Calculated properties

Formula  Case  Functional  Remark  Result
atomic Si on the Pt(111) surface  2.1 Si atoms/nm², most stable site  rev-vdW-DF2  -  largest displacement of a host atom 0.11 Å; strain energy of the host lattice 0.11 eV
O adatom on Rh(100)  least strongly bound atom of the O adlayer (5.2 nm⁻², 3 per cell), lowest-energy site, other adatoms remaining on the surface  rev-vdW-DF2  -  largest displacement of a host atom (in the cell, from all its O atoms together) 0.12 Å; strain energy of the host lattice (in the cell, from all its O atoms together) 0.34 eV
TS for F penetration into the Ni/Si-terminated NiSi(111) surface  axes b < a < c, 1.3 F atoms/nm², between its most stable site on the surface and that up to 2.15 Å deep  rev-vdW-DF2  a whole plane shifted sideways, so it may depend on the slab's size; the saddle leads to a state with a displaced host atom  largest displacement of a host atom 1.66 Å; strain energy of the host lattice 1.82 eV
subsurface H interstitial in Pd(111)  H coverage 10.1 atoms/nm² (6 per cell), most weakly bound atom at its most stable subsurface site within 2.15 Å of the surface, the rest staying adsorbed  rev-vdW-DF2  -  largest displacement of a host atom (in the cell, from all its H atoms together) 0.09 Å; strain energy of the host lattice (in the cell, from all its H atoms together) 0.09 eV
atomic oxygen occupying a subsurface interstice of silicon/titanium-terminated Ti₅Si₃(0001)  O coverage 10.4 atoms/nm² (5 per cell), most weakly bound atom at its most stable subsurface site within 2.15 Å of the surface, the rest staying adsorbed  rev-vdW-DF2  -  largest displacement of a host atom (in the cell, from all its O atoms together) 0.29 Å; strain energy of the host lattice (in the cell, from all its O atoms together) 0.71 eV
atomic nitrogen occupying a subsurface interstice of silicon/titanium-terminated TiSi(210)  axes b < c < a, 1.0 N atoms/nm², most stable site up to 2.15 Å deep  rev-vdW-DF2  -  largest displacement of a host atom 0.27 Å; strain energy of the host lattice 0.68 eV